DFT results

orthorhombic GaPt6Fe5 (Immm) by r²SCAN -> Fermi-level density of states g(E_F) in the presence of SOC 0.45 per eV per atom